DFT results

Calculations on CsInSb (space group C2/m) with HSE06 yield a computed minimum direct energy gap of 0.80 eV, a computed Eg^SOC of 0.49 eV and a computed minimum direct band gap with spin-orbit coupling of 0.72 eV.

Calculations on Ca2AgBi (space group P4/mmm) with r2SCAN+rVV10 yield a Re(ε) at 633 nm of -1.4 and an ε2 at 633 nm of 11.

With r2SCAN, we obtain for MgRhIn4 (space group Pmma) an absorptive part of the interband relative permittivity at 0.5 eV of 45, an absorptive part of the interband relative permittivity at 0.75 eV of 32, an absorptive part of the interband relative permittivity at 1 eV of 45, an absorptive part of the interband relative permittivity at 1.25 eV of 43, an absorptive part of the interband relative permittivity at 1.5 eV of 44 and an absorptive part of the interband relative permittivity at 2 eV of 32.

With r2SCAN, we obtain for PdTl2 (space group I4/mcm) a width of the hyperbolic region of 0.00 eV and a ⟨ε2^inter⟩ (800–2500 nm) of 59.

With r2SCAN+rVV10, we obtain for NaSn2SbBr8 (space group P2/m) a mean Bader charge on sodium atoms of 0.88 e, a mean Bader charge on tin atoms of 1.21 e, a mean Bader charge on antimony atoms of 1.43 e and a mean Bader charge on bromine atoms of -0.59 e.

With r2SCAN+rVV10, we obtain for GaGeS (space group R-3m) an elastic tensor component C11 of 124 GPa, an elastic tensor component C12 of 34.8 GPa, an elastic tensor component C13 of 15.2 GPa, an elastic tensor component C33 of 47.2 GPa, an elastic tensor component C44 of 15.0 GPa and an elastic tensor component C14 of -1.5 GPa.

With r2SCAN, we obtain for Ca2Mg3Ir2 (space group C2/m) an absorptive part of the interband relative permittivity at 3 eV of 9.3 and an absorptive part of the interband relative permittivity at 5 eV of 4.0.

With r2SCAN, we obtain for Mg2CoN2 (space group C2/m) a mean Bader charge on magnesium atoms of 1.70 e, a mean Bader charge on cobalt atoms of 0.54 e and a mean Bader charge on nitrogen atoms of -1.97 e.

With r2SCAN+rVV10 shifted to the HSE06 gap, we obtain for Cs2PoI4 (space group I4/mmm) a computed absorption onset relative to the band gap of 1.12 eV, a direct absorption onset at α = 10 μm⁻¹ of 3.45 eV, an absorption coefficient at 589 nm from direct transitions of 0.00 per μm and a theoretical maximum power conversion efficiency of a 0.5 μm thick solar cell from direct absorption of 6.5 %.

With r2SCAN, we obtain for Ba8In2Sn (space group C2/m) a K0 of 15 GPa.

Calculations on Ni2GaSi3 (space group C222_1) with r2SCAN yield a plasma energy of 4.82 eV, a √⟨v_F²⟩ of 8.93 ×10⁵ m/s, a product of resistivity and mean free path of 19.5 ×10⁻¹⁶ Ω m², a minimum plasma frequency of 3.54 eV, a highest plasma frequency ωp in any direction of 5.44 eV and a resistivity × MFP along the best axis of 15.9 ×10⁻¹⁶ Ω m².

Calculations on Pd5Te2 (space group C2/c) with r2SCAN yield a density of states at the Fermi energy including spin-orbit interaction of 0.37 per eV per atom.

Calculations on RbTl2ScF6 (space group P2_1/c) with r2SCAN yield a mean Bader charge on rubidium atoms of 0.90 e, a mean Bader charge on thallium atoms of 0.87 e, a mean Bader charge on scandium atoms of 2.23 e and a mean Bader charge on fluorine atoms of -0.81 e.

With r2SCAN+rVV10, we obtain for the 155Gd Mössbauer spectrum of GdCBr (space group C2/m) a Gd isomer shift relative to the SmPd3 source of 0.59 mm/s, a Gd quadrupole interaction eQV_zz of -5.69 mm/s, an EFG tensor eigenvalue Vzz for Gd of -12.9 ×10²¹ V/m² and a (Vxx − Vyy)/Vzz at the Gd site of 0.15.

With r2SCAN, we obtain for ZrTa2Ga4 (space group I4/mmm) a ⟨ε2^inter⟩ (800–2500 nm) of 38.

With HSE06, we obtain for Na2(HPO3F)2·5H2O (space group C2/c) a computed minimum direct energy gap of 7.33 eV and a computed Eg^SOC of 7.33 eV.

Calculations on Y2Ag3SnTe6 (space group C2/m) with r2SCAN+rVV10 yield a mean Bader atomic volume of silver of 21.2 Å³, a mean Bader atomic volume of yttrium of 16.4 Å³, a mean Bader atomic volume of tin of 23.6 Å³ and a mean Bader atomic volume of tellurium of 37.1 Å³.

With r2SCAN, we obtain for Nb3V8W (space group P3m1) a lightness (L*) of 84, a CIELAB a* of -1, a CIELAB b* of 2 and a chroma (C*ab) of 2.

Calculations on Mg4B6O12S (space group I-43m) with r2SCAN yield an EFG tensor eigenvalue Vzz for S of 0.00 ×10²¹ V/m².

Calculations on RbAgSbCl6 (space group P312) with r2SCAN+rVV10 yield a mean Bader charge on rubidium atoms of 0.88 e, a mean Bader charge on silver atoms of 0.65 e, a mean Bader charge on antimony atoms of 1.96 e and a mean Bader charge on chlorine atoms of -0.58 e.

Calculations on Ti2NiZn (space group P4mm) with r2SCAN yield an absolute value of eQV_zz/h at the zinc nucleus of 4.88 MHz and a Zn NQR frequency ν_NQR (highest line) of 1.46 MHz.

Calculations on Rb2NaNp3O12 (space group R-3m) with r2SCAN yield an absolute value of eQV_zz/h at the sodium nucleus of 2.66 MHz, a Na NQR frequency ν_NQR (highest line) of 1.33 MHz, an EFG tensor eigenvalue Vzz for Np of 110 ×10²¹ V/m² and a (Vxx − Vyy)/Vzz at the Np site of 0.26.

With r2SCAN, we obtain for MnFeGa (space group Pnma) a mean Bader charge on manganese atoms of 0.40 e, a mean Bader charge on iron atoms of -0.15 e and a mean Bader charge on gallium atoms of -0.24 e.

With r2SCAN, we obtain for La2Ir4GaSb3 (space group P-4m2) an absolute value of eQV_zz/h at the gallium nucleus of 18.6 MHz and a Ga NQR frequency ν_NQR (highest line) of 9.32 MHz.

With r2SCAN+rVV10, we obtain for Ba4PtO (space group C2/c) a ΔEf of -1.18 eV per atom.

With r2SCAN, we obtain for MgNiBi (space group P4/nmm) a number of electrons in occupied 3d states per Ni atom of 9.1, an occupied Ni 3d band center relative to the Fermi level of -1.65 eV, a number of electrons in occupied 6s states per Bi atom of 1.8, an occupied Bi 6s band center relative to the Fermi level of -11.51 eV, a number of electrons in occupied 6p states per Bi atom of 4.2 and an occupied Bi 6p band center relative to the Fermi level of -3.36 eV.

With r2SCAN, we obtain for V5CrFe4 (space group P4/mmm) a first-neighbor distance r(V–Fe) of 2.53 Å and a first-neighbor distance r(V–Cr) of 2.56 Å.

Calculations on RhPd14Ag (space group Amm2) with r2SCAN yield a Rh local moment of 1.36 μ_B.

Calculations on K4Na2BiSb (space group P-6m2) with r2SCAN+rVV10 yield a ΔEf of -0.55 eV per atom.

Calculations on Ba3Zn3Ga2 (space group Cmcm) with r2SCAN yield a G-modulus of 11.5 GPa, a tensile modulus of 30.3 GPa, a Poisson's ratio (μ) of 0.32, a crystal density of 5.34 g/cm³, a bulk modulus of 27.5 GPa and a universal anisotropy index A^U of 2.2.

Calculations on VCrFe14 (space group Cmmm) with r2SCAN yield a magnetization M of 1.92 μB/atom.

With r2SCAN + spin-orbit coupling, we obtain for BaCaBiH (space group P4/nmm) a valence-band spin-splitting energy of 0.00 meV, a linear spin-splitting coefficient for holes of 0.00 eV Å, a CB spin splitting of 0.00 meV and a conduction-band spin-splitting constant α of 0.00 eV Å.